Calculated properties

a-SiO2 (4.1 OH/nm²), reaction O-H* + Ru(tmm)(CO)3 → O-Ru(CO)3(tmm·H)* (Ru(tmm)(CO)3 = tricarbonyl(trimethylenemethane)ruthenium) at a full inhibitor layer of (dimethylamino)trimethylsilane (bound by SiMe3(NMe2) + H* → SiC3H9* + C2H7N; 2.8 per nm²), less one molecule per cell,, 1.45 nm² cell, gas at 10 Pa
functional: transition-state theory on r2SCAN+rVV10
remark: not checked against measurements; one patch of a glass that a learned potential made; the slab has a lower form; with estimated vibrations
Arrhenius activation energy at 250 °C, relative to the adsorbed state: 1.59 eV
log10 of the attempt frequency for reaction from the adsorbed state in s⁻¹ at 250 °C: 11.9
base-10 logarithm of the unimolecular rate constant from the adsorbed state in s⁻¹ at 250 °C: -3.4
log10 of the rate constant of the reverse reaction in s⁻¹ at 250 °C: 1.8
base-10 logarithm of the per-site forward rate in s⁻¹ at 250 °C, assuming no reverse reaction: -11.5